Simulation summary

Within DFT (LDA), a sheet of Ta3Se4S2 (on the lattice of Pt3Se4S2) is found to have a DOS near E_F (about ±0.2 eV) of 0.546 states/eV per atom.
ferroelectric LiTaO₃ (biaxially strained by -2.4% in the (112̄0) plane) was studied in PET-OMAD-S (machine-learned potential), where its total energy per atom referenced to zero strain equals 11.55 meV atom⁻¹ and its average in-plane stress (tensile positive) equals -7.543 GPa.
Within vdW-DF-C09, LuAgAs₄O₁₂ (space group P1̄, #2) is found to have an electron band mass of 0.41 m0.
ordered Sr₀.₅Ca₁.₅MnO₄ (space group P4mm, #99) was studied in DFT-r2SCAN, where its net magnetization equals 0.00 Bohr magnetons per atom.
antifluorite Li₂S (biaxially strained by +3.6% in the (110) plane) was studied in SevenNet-l3i5 (machine-learned potential), where its total energy per atom referenced to zero strain equals 9.922 meV atom⁻¹ and its average in-plane stress (tensile positive) equals 2.641 GPa.
cubic BaZrO₃ (-2.4% strain applied along the [111] axis) was studied in GW (G0W0 from PBEsol), where its calculated E_g (direct) equals 4.761 eV. Experiment gives unstrained BaZrO3 (cubic perovskite, Pm-3m) a smallest direct gap of 5.3 eV (Γ-Γ).
Within PBE+D3(BJ), ordered In₀.₅Al₀.₅N (space group P6̄m2, #187) (remark: doubtful: it includes the strain energy of another functional's geometry) is found to have a heat of formation of -0.32 eV/atom.
Within DFT-PBE, ordered Mg₀.₂₅Cd₀.₅Hg₀.₂₅Se (space group Amm2, #38) is found to have an electron band mass of 0.04 m0.
Within revPBE, Si₂GeO₆ (space group C222, #21) is found to have a volume per atom of 15.0 Å³/atom.
Within PET-OMAD-S (machine-learned potential), Nb2CSi (space group Pmmn) (at 16 GPa) is found to have a volume per atom of 12.9 Å³/atom.
GeSi₂N₄ (space group Imma, #74) (biaxially strained by -0.8% in the (001) plane) was studied in DFT-PBE, where its calculated band-gap energy equals 1.88 eV.
the calcium iron oxide CaFe₂O₄ (space group P1̄, #2) was studied in DFT-PBE (remark: not the ground state), where its calculated band-gap energy equals 0.00 eV. In the lab, CaFe2O4 (orthorhombic, Pnma) shows a band gap of 1.9 eV.
Hf4Zr2C3N3 (space group Cm) (+2.4% biaxial strain in the (010) plane) was studied in DFT-PBE, where its largest Zr–ligand distance in the first coordination shell equals 2.453 Å and its strain along the (010) plane normal equals -1.204 %.
Within optB88-vdW, ordered W₀.₇₅Mo₀.₂₅Se₂ (space group Pmm2, #25) is found to have a calculated E_g (direct) of 1.091 eV.
Within DFT-PBE, ordered Sn₀.₅Ge₁.₅SiN₄ (space group Pm, #6) (biaxially strained by +1% in the (010) plane) is found to have a largest Ge–ligand distance in the first coordination shell of 1.902 Å and a strain along the (010) plane normal of -0.390 %.
Within PBEsol+D3(BJ), CsRbAu2 (space group P4/mmm) (remark: doubtful) is found to have an electron band mass of 0.26 m0.
Ge3Si3N8 (space group Pm) (+1% uniaxial strain along [001]) was studied in rev-vdW-DF2 (remark: doubtful), where its hole effective mass (harmonic mean over directions) equals 1.305 m0.
Ni₃Co₃Sn₂ intermetallic (space group Pmm2, #25) was studied in DFT-PBEsol, where its net magnetization equals 0.42 Bohr magnetons per atom.
Within mBJ, the barium lead tin oxide BaPbSn₂O₆ (space group P4/mmm, #123) is found to have a calculated band-gap energy of 2.84 eV.
Within DFT-r2SCAN, the tantalum nitride TaN (space group P6₃/mmc, #194) (biaxially strained by -1.5% in the (0001) plane) (remark: without LO-TO splitting) is found to have a maximum zone-center phonon frequency (no LO-TO splitting) of 550 1/cm.
Within SevenNet-0 (machine-learned potential), PbSi₃O₈ (space group Immm, #71) is found to have a volume per atom of 9.7 Å³/atom.
Within DFT-PBE, TeO₃ (space group R3̄c, #167) is found to have a calculated E_g (direct) of 1.185 eV.
Within MS2, PbSn intermetallic (space group F4̄3m, #216) is found to have a bulk modulus K of 36 GPa.
PbSiP₂ (space group P3m1, #156) (under biaxial strain of -1.5% in the (0001) plane, other dimensions fixed) was studied in PBE+D3(BJ), where its DOS near E_F (about ±0.2 eV) equals 0.097 states/eV per atom, its total energy per atom referenced to zero strain equals 5.012 meV atom⁻¹ and its average in-plane stress (tensile positive) equals -2.052 GPa.